Computed values

Task: estimate the HSE06 result for N on S's site in Ge4SeS3 (P-1) (an ordered alloy, on the 2i site with 3 Ge neighbours at a mean 2.44 Å) (remark: may be too deep; a lower state may be missing; not checked against measurements).
Answer: ZPL of the conduction-band-to-defect transition (initial charge state 0) 1.48 eV, reorganisation energy λ for electron capture by a centre of charge 0 0.39 eV, mean energy of the phonons coupled to electron capture by a center of charge 0 37 meV, lower bound to the Huang-Rhys S factor for electron capture at a centre in charge state 0 10.6, classical energy barrier to non-radiative electron capture by the defect in charge state 0 0.75 eV and luminescence peak if a centre of charge 0 captures an electron radiatively 1.09 eV

Task: estimate the harmonic transition-state theory on r²SCAN+rVV10//rev-vdW-DF2 result for the elementary step CH$_{3}$CHCH$_{2}$* → CH$_{2}$CHCH$_{2}$* + H* on CoAl(110) (Al/Co termination, AlCl precoverage 6.6 nm⁻²) (0.91 nm² cell) (remark: the same calculation in rev-vdW-DF2 missed its lab check on clean surfaces' barriers; an adsorbed state may be short-lived; the layer rearranges into a higher form than its reference, and a lower one may exist; the slab's lower magnetic state isn't used).
Answer: common logarithm of the rate constant of the back reaction in s⁻¹ per site, at 300 °C and unit coverages 4.4

Q: What does rev-vdW-DF2 give for Ru(hfac)2(CO)2 adsorbed on Ru(0001) precovered with 3.8 CO per nm² (1.59 nm² cell, hfac: hexafluoroacetylacetonate)?
A: The Bader charge on the adsorbate (net) is -1.60 e, the adsorbate-induced work function change is -0.20 eV and the maximum harmonic vibrational wavenumber of the adsorbate is 3160 1/cm.

Task: estimate the r2SCAN result for interstitial Cu at the threading screw (c-type) dislocation in ZnO (P63mc) (Burgers vector [0001], line along [0001], lowest core structure found, one defect per 10.4 Å of line) (remark: this method missed its lab check in Si).
Answer: binding energy to the dislocation in charge state +1 (positive = attractive) 2.66 eV

Task: estimate the optB86b-vdW on r²SCAN geometries result for tantalum-site germanium in B2 Ta1 (P6/mmm, hexagonal) (remark: not checked against measurements).
Answer: heat of solution of germanium (references: bulk Ge and bulk Ta) 4.51 eV

Task: estimate the ωB97M-V/SMD//B3LYP-D4 result for the first intermediate in the aqueous cleavage of the Si-C bond of SiF3-CH3 (a cluster model of a low-k organosilicate) by F⁻ (6 further explicit waters, etchant at 1 mol/L, associative path; at this point: adduct).
Answer: Si–C(leaving group) Wiberg bond index 0.79, IAO-derived charge of the silicon center 1.94 e and net atomic charge of the leaving C from IAO population analysis -0.94 e

Q: What does HSE06 on r²SCAN geometries give for Mo interstitial in a-GeSe (charge 0, mean over cells' lowest sites) (remark: not checked against measurements; a learned potential made the glass)?
A: The solution energy relative to a free Mo atom is -4.93 eV.

Q: What does r²SCAN+rVV10 give for Mg diffusion along the coincidence interface of Cu(111) with two sheets of graphene (matched at 12:13 surface cells, rotated by 16.1°, graphene strained by -1.5% and -1.5%) (remark: the same calculation in r2SCAN missed its lab check; an idealized interface)?
A: The Mg–V pair migration energy along [-101] (Cu sites) is 0.68 eV, the Mg–V pair migration energy along [1-21] (Cu sites) is 0.68 eV, the activation energy for migration of the Mg interstitial or interstitialcy along [-101] is 0.24 eV and the activation energy for migration of the Mg interstitial or interstitialcy along [1-21] is 0.24 eV.

Q: What does optB88-vdW//rev-vdW-DF2 give for the reaction H$_{2}$O(a) + Cl(a) → HCl(a) + OH(a) on Ni/Si-terminated (010) NiSi (axis setting b < a < c) (remark: not checked against measurements)?
A: The reaction energy for separately adsorbed reactants and products is 0.45 eV.

Q: What does r²SCAN ΔSCF on r²SCAN+rVV10 geometries give for an O atom (bonded to C and Si, and to Hf of the surface) of intact adsorbed Si(OEt)4 on bare (001) surface of monoclinic HfO$_{2}$ (coverage 0.95 per nm²) (remark: its lab check passed, but had no case like this; the surface is metastable, as it has a lower form; partly dissociated, with a bond stretched by over 18%; at best metastable, as a reacted form is lower)?
A: The O 1s BE (vs. E$_{vac}$ of the adsorbate-free surface, one-point calibration to experiment) is 538.00 eV, the ΔBE(O 1s) vs. the substrate peak is 1.95 eV, the O 1s core-level shift excluding final-state screening, relative to the same line of the substrate is 1.14 eV and the relaxation contribution to the O 1s chemical shift with respect to the substrate peak is 0.81 eV.

Task: estimate the r²SCAN+rVV10 result for initially clean β-Si$_{3}$N$_{4}$(10-10) with 6.0 H/nm² adsorbed (1.32 nm² cell) (remark: a rebuilt layer, which a real surface needn't reach).
Answer: Bader charge state (average net charge) of newly added H attached to 1 Si -0.71 e and average H–Si bond length of added H bonded to 1 Si 1.480 Å

Task: estimate the optB88-vdW on rev-vdW-DF2 geometries result for an ordered monolayer of the carboxylic acid C3H6O2 (R-COOH → RCOO* + ½ H2, R = ethyl) on bare RuAl(110) (3.99 molecules per nm², 1 per cell) (remark: not checked against measurements; r2SCAN+rVV10's magnetism here may be an artefact; noisy by about 0.05 eV).
Answer: work function of the surface without the monolayer 4.92 eV

Q: What does PBEsol ΔSCF on r²SCAN geometries give for an aluminum–sodium defect pair (Al$_{\mathrm{Mg}}$–Na$_{\mathrm{Mg}}$) in B1 MgO (charge 0, atom: Al with 6 O at 1.94 to 2.01 Å, part of the defect) (remark: such values missed their lab check, which had only other elements)?
A: The Al 2p XPS chemical shift vs. Al on the Mg site (q = +1) is -0.41 eV.

Task: estimate the rev-vdW-DF2 result for free-standing 2H-WS$_{2}$ monolayer with an adsorbed Ta atom (remark: the same atoms are lower as another defect; not checked against measurements).
Answer: binding energy of the free neutral atom to the sheet (positive if bound) 2.75 eV

Task: estimate the PBEsol ΔSCF on r²SCAN geometries result for a gallium–nickel defect pair (Ga$_{\mathrm{Si}}$–Ni$_{\mathrm{i}}$) in c-Si (charge -1, atom: Si with 3 Si at 2.34 Å and 1 Ga at 2.39 Å, 2.4 Å from the defect) (remark: such values missed their lab check; one k-point can split like atoms by about 0.3 eV; the frozen core may make Si's shifts 10 to 20% too large).
Answer: Si 2p core-level shift (CLS) referenced to the ideal bulk crystal -0.66 eV

Task: estimate the HSE06 on r²SCAN geometries result for an O atom (bonded to 2 In, 1 Ga and 1 Zn; 3.39 Å from the defect) at an O vacancy holding one H (charge +1; as H on metal; the missing O was bonded to 2 Ga; nearest metals Ga at 1.8 Å, Ga at 2.4 Å, Zn at 2.7 Å, Ga at 2.9 Å and Zn at 3.0 Å) in amorphous In-Ga-Zn-O (In:Ga:Zn = 1:4:1) (remark: such values missed their lab check; a learned potential made the glass).
Answer: nuclear quadrupole coupling constant C_Q of ¹⁷O -3.36 MHz

Task: estimate the ωB97M-V/SMD//B3LYP-D4 result for the second transition state in the aqueous cleavage of the Si-N bond of Si(OH)2F-NHSiH3 (a cluster model of silicon nitride) by HF2⁻ with NH4⁺ (3 further explicit waters, etchant at 1 mol/L, its parts already together, associative path; at this point: H transfer).
Answer: Si–N(leaving group) Wiberg bond index 0.59, IAO-derived charge of the silicon center 1.92 e and net atomic charge of the leaving N from IAO population analysis -1.09 e

Task: estimate the DD-PBE0 on HSE06 geometries result for Ag on Ga's site in zinc-blende GaAs (F-43m) (charge -1, spin 1/2, about C1 symmetry, nucleus: Ag with 4 As at 2.51 to 2.55 Å, part of the defect, 2.55 Å from the atom with the most spin) (remark: transition-metal guests' couplings missed their lab check; sensitive to the k-mesh; the orbital term is left out, and may be large).
Answer: ¹⁰⁷Ag isotropic hyperfine parameter A$_{iso}$ 17.5 MHz and anisotropic ¹⁰⁷Ag hyperfine constant b (A$_{∥}$ = a + 2b) -9.74 MHz

Q: What does r²SCAN on HSE06 geometries give for an aluminum–nitrogen defect pair (Al$_{\mathrm{Hf}}$–N$_{\mathrm{O}}$) in Hf1 O4 Zr1 (Pc, monoclinic) (polar orthorhombic phase, Hf and Zr in alternate (001) planes, charge +3, spin 1/2, on the O site with 2 Hf and 1 Zr at a mean 2.11 Å, about C1 symmetry, nucleus: Zr with 7 O at 2.05 to 2.32 Å, 3.11 Å from the atom with the most spin) (remark: the isotropic part lacks core polarization; in a test radical the isotropic part was over 25% off the all-electron value)?
A: The axial hyperfine parameter b of ⁹¹Zr (defined by A∥ = a + 2b) is -3.30 MHz.

Q: What does DD-RSH-CAM give for aluminum-site palladium in Al7 Ga1 N8 (Cm, monoclinic) (an ordered alloy, on the 2a site with 4 N neighbours at a mean 1.90 Å)?
A: The q$_{max}$ (stable charge states) is 2 e and the lowest charge state that is stable is -3 e.

Task: estimate the transition-state theory on r²SCAN+rVV10 result for one Ar atom in a-InGaZnO$_{4}$ (at one cell's bottleneck, in a ring of 3 Ga, 1 In, 1 Zn and 5 O atoms, centred 1.09 Å from the nearest atom of the undisturbed glass, closest contact Ar to O 2.53 Å) (remark: not checked against measurements; a learned potential made the glass; bonds of the glass change; a lower path may be missing; the top is approximate, as no saddle converged; uncertain by an order of magnitude or more; a real film may be far more permeable).
Answer: decimal logarithm of the permeability P (mol m⁻¹ s⁻¹ Pa⁻¹) of that simulation cell in the dilute-gas limit at 25 °C -82.2, decimal logarithm of the permeability P (mol m⁻¹ s⁻¹ Pa⁻¹) of that simulation cell in the dilute-gas limit at 200 °C -57.1 and decimal logarithm of the permeability P (mol m⁻¹ s⁻¹ Pa⁻¹) of that simulation cell in the dilute-gas limit at 400 °C -44.4

Task: estimate the HSE06//r²SCAN+rVV10 result for a rearranged form of bare monoclinic ZrO2(001), after replacing 0.9 O per nm² by 2 F each (1.07 nm² cell) (remark: a rebuilt layer, which a real surface needn't reach).
Answer: change in the vacuum level from the unmodified surface, with potentials aligned deep in the slab -0.09 eV

Task: estimate the r2SCAN result for SiGe (space group F-43m) doped with 7.3×10²⁰ cm⁻³ Be occupying 3.12% of the Ge sublattice (ordered alloy, periodic array of neutral dopants, at the undoped r2SCAN lattice) (remark: not checked against measurements).
Answer: difference in Fermi level depth in the valence band (with SOC minus without, undoped host, rigid bands, equal hole count) 0.056 eV

Task: estimate the r²SCAN on HSE06 geometries result for a zirconium–oxygen defect pair (Zr$_{\mathrm{La}}$–O$_{\mathrm{i}}$) in A-type La$_{2}$O$_{3}$ (charge +2, spin 1/2, about C1 symmetry, nucleus: O with 4 La at 2.37 to 2.40 Å, 2.76 Å from the atom with the most spin).
Answer: ¹⁷O nuclear quadrupole coupling e²Qq/h -0.55 MHz and N↑ − N↓ in the atom's Voronoi cell 0.046 electrons